{"formula": "polar Pca2₁ phase of HfO2 with 3.12 cat.% La and H on 1.56% of anion sites", "case": "zero stress, one Hf31LaO63H SQS supercell, coherent switching, oxygen moving across the cation planes, Pbcm pathway", "xc": "LDA", "remark": "not checked against measurements", "ferroelectric switching energy barrier [meV per formula unit]": 163.5, "energy of the polarization-reversed state with respect to the starting state, for a fixed dopant arrangement [meV per formula unit]": -0.1, "Ps = ΔP/2 along the c axis [μC/cm2]": 66.9}
{"formula": "bare Si(111), with adatoms and rest atoms (2×2)", "case": "one impact of a neutral 25 eV Ar atom, normal incidence, impact parameter 1.28 Å to Si (1.3 Å below the top) and 1.35 Å to another Si (1.8 Å below the top), slab at 0 K, depths below the host's highest atom, negative above it", "xc": "r²SCAN molecular dynamics", "remark": "one trajectory, not a mean", "instantaneous penetration depth of the projectile at 34.5 fs [Å]": 0.91, "instantaneous penetration depth of the projectile at 45 fs [Å]": 1.44, "instantaneous penetration depth of the projectile at 87.2 fs [Å]": 3.06, "instantaneous penetration depth of the projectile at 165.2 fs [Å]": 2.11, "instantaneous penetration depth of the projectile at 237.2 fs [Å]": -0.06, "instantaneous penetration depth of the projectile at 288.2 fs [Å]": -1.96}
{"formula": "CuCl2(001)", "case": "ligand transfer Cl* + Sn(acac)2 → acac* + SnCl(acac), which hands acac to a top Cu atom (originally bonded to 4 Cl), 1.67 nm² cell", "xc": "HSE06-D3(BJ)//r²SCAN+rVV10", "remark": "not checked against measurements; a lower magnetic state may exist; its electronic state is in doubt; the product has a lower form", "reaction energy ΔE = E(separated products) − E(separated reactants) [eV]": 2.87}
{"formula": "substrate-free film of 7 cation layers cut parallel to (0001) from a wurtzite-type AlN crystal (P63mc)", "case": "2×2 slab, 3 OH⁻ on the positive face and 3 H⁺ on the negative face, 1 Ga on the Al sublattice of the middle layers per 33 Å² cell", "xc": "r²SCAN+rVV10", "remark": "not checked against measurements", "dopant-induced mean bond-vector change of cation layer 1 (layers counted from the polarization's positive face) [Å]": 0.00, "dopant-induced mean bond-vector change of cation layer 2 (layers counted from the polarization's positive face) [Å]": 0.00, "dopant-induced mean bond-vector change of cation layer 3 (layers counted from the polarization's positive face) [Å]": 0.02, "dopant-induced mean bond-vector change of cation layer 4 (layers counted from the polarization's positive face) [Å]": 0.03, "dopant-induced mean bond-vector change of cation layer 5 (layers counted from the polarization's positive face) [Å]": 0.01, "dopant-induced mean bond-vector change of cation layer 6 (layers counted from the polarization's positive face) [Å]": 0.00}
{"formula": "an S vacancy with added O near the interface of amorphous HfO2 on monolayer MoS2", "case": "1.5 Å into the monolayer MoS2 from interface 1", "xc": "r²SCAN+rVV10", "remark": "one site in one model; a nearby site is lower; a lower state of another sort isn't counted; a broken-symmetry spin state; not checked against measurements", "Eb (>0 bound, free O atom reference) with EF at the CBM of ML MoS2 [eV]": 6.71}
{"formula": "Al3O3N with an amorphous structure", "case": "reaction Al-O + H2 → Al-H + H-O of one molecule with one Al-O bond, for cleavage of one 1.9 Å bond selected for a low transition-state energy, where the attacked Al has 5 O neighbors and the departing O has 3 Al neighbors, with angles of 122° and 145° to the bond at that O", "xc": "PBE0-D3(BJ) on r²SCAN+rVV10 geometries", "remark": "the same calculation in r2SCAN+rVV10 missed its lab check on reaction energies; a learned potential made the glass; the search is unsure in glasses with a metal; the molecule falls apart with no barrier", "ΔrE relative to the infinitely separated molecule and glass, negative if exoergic [eV]": 0.73}
{"formula": "m-HfO2(-111) bearing 2.3 nm⁻² terminal and 2.3 nm⁻² bridging OH, then with F substituted for OH at 3.1 nm⁻²", "case": "recoil ejection of F from the surface, F knocked outward at 0° to the surface normal, starting 0.81 Å below the highest atom, 2 F-Hf bonds to the substrate, 1.31 nm² supercell at 0 K", "xc": "r2SCAN", "remark": "not checked against measurements", "neutral F removal energy at frozen geometry [eV]": 7.03}
{"formula": "reaction of WH3Br2 with H2 to form WH4Br and HBr in the gas phase", "xc": "collision-limit rate theory on CCSD(T)//ωB97X-D3(BJ)", "remark": "the same calculation in ωB97M-V missed its lab check on rates; no saddle was found, and the real rate may be far lower; strong spin-orbit coupling is left out", "upper limit to log₁₀ k at 100 °C (high-pressure limit, k in cm³ molecule⁻¹ s⁻¹)": -29.2, "upper limit to log₁₀ k at 200 °C (high-pressure limit, k in cm³ molecule⁻¹ s⁻¹)": -24.6, "upper limit to log₁₀ k at 300 °C (high-pressure limit, k in cm³ molecule⁻¹ s⁻¹)": -21.7, "upper limit to log₁₀ k at 400 °C (high-pressure limit, k in cm³ molecule⁻¹ s⁻¹)": -19.6}
{"formula": "In-centred dangling bond with As₂O₂ back-bonding near the In-terminated InAs(001)/Al2O3 interface", "case": "1.0 Å into the InAs from interface 1, the upper cation-terminated (001) face of InAs against Al2O3, total charge +1, reaction: In-H → bare In + H in a nearby bond", "xc": "r2SCAN", "remark": "one path at one site in one model; the bonds that change differ from those named; may include a change elsewhere in the stack; not checked against measurements", "relative energy of the transition state, referenced to the neutral passivated site and an InAs VBM hole [eV]": 0.32}
{"formula": "amorphous gallium zinc oxide with an atomic Ga:Zn ratio of 5:1", "case": "O atom (bonded to 1 Ga and 2 Zn; 3.24 Å from the defect) at interstitial H (charge -1; as a hydroxyl; nearest metals Ga at 2.3 Å, Ga at 2.4 Å, Ga at 2.4 Å, Zn at 2.7 Å and Ga at 3.1 Å)", "xc": "r2SCAN", "remark": "such values missed their lab check; a learned potential made the glass; metals trap two of the electrons; includes a lasting rearrangement of the glass", "C_Q(¹⁷O) [MHz]": 5.02, "electric field gradient asymmetry parameter": 0.65}
{"formula": "α-quartz SiO2", "sg": "P3221", "case": "Ge on Si's site next to Hf on Si's site, charge -1, spin 1/2, about C1 symmetry, nucleus: Si with 4 O at 1.59 to 1.64 Å, 3.08 Å from the atom with the most spin", "xc": "r²SCAN on HSE06 geometries", "remark": "a lower, rearranged state exists; the isotropic part lacks core polarization", "A_iso(²⁹Si) [MHz]": -19.2, "²⁹Si anisotropic hyperfine parameter b (with A∥ = a + 2b) [MHz]": -2.26}
{"formula": "isolated S atom adsorbed on the basal plane of single-layer 1T-HfS2", "xc": "r²SCAN+rVV10", "shortest distance to an S atom at the transition state of the lowest-barrier hop [Å]": 2.31, "adatom height at the transition state of the easiest hop, relative to the clean surface's outermost atom [Å]": 0.97, "QTAIM (Bader) charge at the saddle point of the lowest-barrier hop [e]": -0.30, "magnitude of the adatom's Hirshfeld magnetic moment (spin only) at the easiest hop's transition state [Bohr magnetons]": 0.00}
{"formula": "β-Si3N4(0001) with 6.0 F and 6.0 NH per nm²", "case": "F atom (bonded to Hf; one of 4 alike) of intact adsorbed HfF4, surface coverage 0.67 nm⁻²", "xc": "r²SCAN+rVV10", "length of the F–Hf bond [Å]": 1.91, "height relative to the topmost heavy atom of the surface before adsorption [Å]": 2.0}
{"formula": "a single Fe adatom on bare ZrN(100)", "xc": "transition-state theory on rev-vdW-DF2 with r²SCAN+rVV10's prefactor", "remark": "the same calculation in r2SCAN+rVV10 missed its lab check on barriers; the program warned about an electronic state", "hopping rate per path in the easiest direction at 25 °C [s⁻¹]": 0.014, "hopping rate per path in the easiest direction at 100 °C [s⁻¹]": 12, "hopping rate per path in the easiest direction at 250 °C [s⁻¹]": 29000, "hopping rate per path in the easiest direction at 400 °C [s⁻¹]": 2.2e+06}
{"formula": "amorphous In-Ga-Zn-O (In:Ga:Zn = 3:2:1)", "case": "O atom (neighbours Zn at 1.94 Å (which has 4 O), In at 2.09 Å (5 O), In at 2.10 Å (5 O)), pristine structure from quench run 2, 1 eV line broadening, absolute energy scale set by the measured peak of ZnO", "xc": "r²SCAN with half a core hole", "remark": "such values missed their lab check; a learned potential made the glass", "E_onset (O K-edge, σ = 0.25 Mb) [eV]": 531.25, "O K-edge XAS centroid (528–548 eV) [eV]": 538.33, "photon energy of the 1st of 4 absorption maxima at the oxygen K edge [eV]": 533.9, "O K-edge XAS peak position (peak 2 of 4) [eV]": 538.1, "O K-edge absorption peak energy (3rd of 4 peaks) [eV]": 540.3, "position of the 4th of 4 absorption peaks at the O K edge [eV]": 544.2}
{"formula": "WN", "sg": "Pm-3m", "case": "He trapped at a vacancy of W, He next to 4 N", "xc": "RPBE on rescaled r²SCAN geometries", "remark": "not checked against measurements", "binding energy Eb between the vacancy and the He interstitial (zero-point vibrations omitted, positive if binding is favourable) [eV]": 0.31, "He–vacancy binding energy (relative to interstitial He, positive for attraction, with r2SCAN ZPE correction) [eV]": 0.33}
{"formula": "amorphous indium zinc oxide with an atomic In:Zn ratio of 2:1", "case": "Zn atom (bonded to 3 O; to 4 O without the defect; 2.27 Å from the defect) at an O vacancy (charge 0; the missing O was bonded to 1 In and 3 Zn; nearest metals Zn at 1.9 Å, In at 2.2 Å, Zn at 2.3 Å, Zn at 2.3 Å and In at 3.3 Å)", "xc": "r2SCAN", "remark": "such values missed their lab check; a learned potential made the glass; includes a lasting rearrangement of the glass", "nuclear quadrupole coupling constant C_Q of ⁶⁷Zn [MHz]": -7.5, "electric field gradient asymmetry parameter": 0.88}
{"formula": "the N-terminated rock-salt TaN(111) / fcc Cu(111) junction", "case": "listed from the bottom up, matched at 9:13 surface cells, strained by up to 1.2%, each crystal's close-packed rows turned from the last one's by 14°", "xc": "r²SCAN + Landauer transport", "remark": "this method missed its lab check on sharp joins of pure metals; an idealized interface; a form of nearly equal energy has another resistance; a layer is distorted or partly rebuilt", "RA product [fΩ m²]": 3.83, "1 − T̄ for electrons incident from the upper Cu (T̄ = mean transmission probability) [%]": 80.3, "area-normalised Landauer conductance, G/A [×10¹⁵ S/m²]": 0.2185}
{"formula": "Hf1 O4 Zr1", "sg": "Pc", "case": "nitrogen-on-oxygen substitution, O position, neighbour shell 2 Hf + 1 Zr averaging 2.11 Å, spin moment 1 μB at q = +2, 0 μB at q = +1, metastable at q = +2", "xc": "r2SCAN", "remark": "such energies were too low in their lab check", "vertical emission energy for recombination of a conduction band electron with the defect in charge state +2 [eV]": 2.30}
{"formula": "clean (0001) surface of ruthenium", "case": "band of the W-F stretch of F bonded to W (one mode per cell) at the reacting site after the step WF4* → WF3* + F* (earlier: WF6 dissociates at its bond to F, then the fragment gives F to the face), cell area 1.0 nm²", "xc": "r²SCAN+rVV10", "remark": "not checked against measurements; the product may have lower forms", "infrared band strength per cell for out-of-plane polarisation [km/mol]": 100}
{"formula": "homogeneous gas reaction in which BHCl2 and SiH4 swap ligands to yield BH2Cl and SiH3Cl", "xc": "r²SCAN-D4//ωB97X-D3(BJ)", "remark": "not checked against measurements", "activation enthalpy at 298 K relative to the separated reactants on the singlet surface [kJ mol⁻¹]": 75.8}
{"formula": "alpha-Al2O3", "sg": "R-3c", "case": "niobium-on-aluminum substitution, charge 0, spin 1, about C3 symmetry, nucleus: Al with 6 O at 1.84 to 1.97 Å, 2.86 Å from the atom with the most spin, mean of 3 alike", "xc": "HSE06", "remark": "the isotropic part lacks core polarization", "aluminum-27 A-tensor principal value closest to zero [MHz]": 0.80, "intermediate-magnitude principal value of the ²⁷Al hyperfine tensor [MHz]": 0.88, "largest-magnitude principal component of A(²⁷Al) [MHz]": 2.96}
{"formula": "amorphous indium gallium oxide with an atomic In:Ga ratio of 2:1", "case": "In atom (bonded to 5 O; to 6 O without the defect; 3.96 Å from the defect) at an O vacancy holding one H (charge -1; as H on metal; the missing O was bonded to 2 In and 1 Ga; nearest metals In at 1.6 Å, Ga at 1.8 Å, In at 2.2 Å, In at 3.5 Å and In at 3.5 Å)", "xc": "HSE06 on r²SCAN geometries", "remark": "such values missed their lab check, which had only other elements; a learned potential made the glass; it may ionize in a larger cell; metals trap two of the electrons, and in HSE06 such forms are almost never as stable as charge +1", "¹¹⁵In quadrupolar coupling constant C_Q [MHz]": 289}
{"formula": "beta-SiC", "case": "silver-on-silicon substitution, 3C polytype, charge +1, spin 1, about C3v symmetry, nucleus: Si with 4 C at 1.87 to 1.89 Å, 3.76 Å from the atom with the most spin, mean of 3 alike", "xc": "HSE06", "remark": "the isotropic part lacks core polarization", "smallest-magnitude principal value of the ²⁹Si hyperfine tensor [MHz]": -3.20, "²⁹Si hyperfine parameter A2 (principal values ordered by magnitude) [MHz]": -3.44, "largest-magnitude principal component of A(²⁹Si) [MHz]": -4.13}